Computed values

When a substitutional N impurity at the O site in gamma-lithium aluminate (dopant: N, 12.5%) is calculated with PBE+D3, the calculated max. energy gap near EF is 2.760 eV and the calculated electronic gap between occupied and empty levels is 0.978 eV.
When the AlFe2B2 MAB phase (100) surface (4.3 Å thick layer) is calculated with DFT-LDA, the magnetic moment per atom is 0.4 μB per atom.
When the strontium zirconate (001) surface (No. 62) (5.8 Å thick layer) is calculated with GGA-PBEsol, the ionisation energy is 5.4 eV.
We ran GGA-PBEsol on GaNbO4 (I-4m2) and found that its unit-cell edge length a is 3.812 angstrom, its c lattice constant is 10.04 angstrom, its crystallographic density Dx is 5.159 g/cm3, its mean nearest-neighbour (NN) spacing is 1.963 angstrom and its minimum nearest-neighbour distance is 1.955 angstrom.
When a neutral P vacancy defect (next to 1 Al and 3 Ga) in ordered Al0.5Ga0.5P (No. 156) (32-atom host supercell, chemical potentials taken from the elemental phases) is calculated with MACE-MPA-0 (machine-learned potential), the ΔEf is 3.0 eV.
We ran vdW-DF on the MoTaN2 (10-10) surface (No. 164) (5.0 Å thick layer) and found that its work function φ is 4.4 eV.
When a neutral P self-interstitial in ordered Ta0.5Nb0.5P (No. 44) (32-atom supercell) is calculated with optB88-vdW, the density of states N(E) averaged over approximately EF ± 0.4 eV is 0.334 states/eV per atom.
When Ta5ZrC6 (No. 164) is calculated with optB88-vdW, the density of states N(E) averaged over approximately EF ± 0.4 eV is 0.298 states/eV per atom.
When a film with its surfaces parallel to the (110) planes of CoGa (≈12-Å-thick layer) is calculated with revPBE, the density of states N(E) averaged over approximately EF ± 0.2 eV is 0.606 states/eV per atom.
When a neutral Zn vacancy defect (site 2 of 2) in 4H-zinc sulfide (32-atom cell, S-rich growth conditions) is calculated with GGA-PBEsol, the ΔEf is 2.4 eV.
When Ga4In3P5As2 (No. 8) is calculated with rVV10 (remark: doubtful: it includes the strain energy of another functional's geometry), the formation energy is -0.3 eV per atom.
When a neutral C vacancy in La3InC (Pm-3m) (40-atom cell) is calculated with GGA-PBEsol, the mean outward NN displacement Δr around the defect is 0.119 angstrom and the largest displacement of a host atom is 0.119 angstrom.